r²SCAN+rVV10 gives Ba2BiMnTe5 [Cmc21] a site moments (Mn) of 4.10 μB.
r²SCAN+U predicts that AlCrGeO6 [P42nm] has a site moments (Cr) of 1.25 μB.
r²SCAN+rVV10 gives Na4EuSi2Po6 [C2] a site moments (Eu) of 6.92 μB.
r²SCAN+rVV10 gives Rb3NI [P-1, triclinic] a site moments (N) of 0.20 μB.
DFT (r2SCAN) predicts that Al2Ca5Sb [I4/mcm, tetragonal] has a site moments (Al) of 0.07 μB and a site moments (Sb) of 0.06 μB.
DFT (r2SCAN) gives Na4CePu3S8 [R-3m] a site moments (Ce) of 0.99 μB and a site moments (Pu) of 4.75 μB.
DFT (r2SCAN) predicts that LiMgPdSn-type CoFeVSi has a site moments (Fe) of 0.89 μB and a site moments (Co) of 1.26 μB.
r²SCAN+rVV10 predicts that Cu(IO3)2 (copper(II) iodate) [P21/m, monoclinic] has a site moments (Cu) of 0.69 μB.
r²SCAN+U predicts that PuAcLi2F8 [I-4, tetragonal] has a site moments (Pu) of 4.47 μB.
DFT (r2SCAN) gives Al4Rh5Fe [P4/mmm, tetragonal] a site moments (Fe) of 3.42 μB.
DFT (r2SCAN) predicts that CoNi9Cu2 [P4/mmm] has a site moments (Co) of 2.11 μB.
r²SCAN+rVV10 predicts that Pu2NaCs3Br9 [P-3m1, trigonal] has a site moments (Pu) of 5.14 μB.
r²SCAN+rVV10 predicts that Np2ScCs3Te6 [C2/m, monoclinic] has a site moments (Sc) of 0.03 μB and a site moments (Np) of 3.85 μB.
r²SCAN+U predicts that ScMnRbF6 [P312, trigonal] has a site moments (Mn) of 4.28 μB.
DFT (r2SCAN) predicts that ScAgGa [P-6m2] has a site moments (Sc) of 0.17 μB.
DFT (r2SCAN) gives IrNi3 [Pmm2, orthorhombic] a site moments (Ir) of 0.64 μB.
r²SCAN+U gives AuFeF6 [R-3, rhombohedral] a site moments (Fe) of 4.00 μB, a site moments (Au) of -0.99 μB and a site moments (F) of -0.04 μB.
DFT (r2SCAN) predicts that Al3GaBa2 [Pmm2, orthorhombic] has a site moments (Ga) of -0.07 μB.
DFT (r2SCAN) predicts that AgSiF6 [P-1, triclinic] has a site moments (Ag) of 0.62 μB.
DFT (r2SCAN) predicts that Ru3NiSb8 [P2/m, monoclinic] has a site moments (Ni) of 0.04 μB.
r²SCAN+rVV10 predicts that Pu2Li3Br8 [P-1, triclinic] has a site moments (Pu) of 5.17 μB.
r²SCAN+U predicts that CrZn2F6 [P21/c, monoclinic] has a site moments (Cr) of 3.12 μB.
DFT (r2SCAN) gives Rh9Fe2Cr [P4/mmm, tetragonal] a site moments (Cr) of -2.59 μB and a site moments (Fe) of 3.36 μB.
r²SCAN+U gives MgPuF6 [C2/m] a site moments (Pu) of 3.50 μB.
DFT (r2SCAN) gives CuIrCo2Zr8 [C222, orthorhombic] a site moments (Ir) of 0.04 μB.
r²SCAN+U+rVV10 gives CrHgBr3 [R-3, rhombohedral] a site moments (Cr) of 2.93 μB and a site moments (Br) of -0.06 μB.
DFT (r2SCAN) predicts that AgSeO4 [C2/c, monoclinic] has a site moments (Ag) of 0.49 μB.
DFT (r2SCAN) gives LaCa2 [Cmcm, orthorhombic] a site moments (La) of 0.41 μB.
DFT (r2SCAN) gives Pd2Gd5O12 [C2/m, monoclinic] a site moments (Pd) of -0.09 μB.
DFT (r2SCAN) gives CoMn2Ge [P4/mmm, tetragonal] a site moments (Mn) of 3.55 μB, a site moments (Co) of 1.92 μB and a site moments (Ge) of -0.12 μB.
DFT (r2SCAN) predicts that Co23Zr6 [Fm-3m, cubic] has a site moments (Zr) of -0.32 μB.
DFT (r2SCAN) gives Ru2FeTa3 [Cmmm, orthorhombic] a site moments (Fe) of 2.16 μB and a site moments (Ru) of 0.13 μB.